## AlZn (No. 123), (110)-oriented surface, thickness t = 6.0 Å
rev-vdW-DF2 results
density of states within about 0.2 eV of the Fermi level: 0.445 states/eV per atom